Simulation summary

[r2SCAN+rVV10 on rescaled r2SCAN geometries] scandium trialuminide (Al3Sc) [Pm-3m], Br_{i}, Br on the Al site with the host atom pushed off it, p(Br2) = 1 bar, assuming no compound formation (remark: not checked against measurements): log10 of the equilibrium concentration of dissolved Br in atoms per host atom at 100 °C = -59.5, log10 of the equilibrium concentration of dissolved Br in atoms per host atom at 400 °C = -34.7, log10 of the equilibrium concentration of dissolved Br in atoms per host atom at 800 °C = -23.1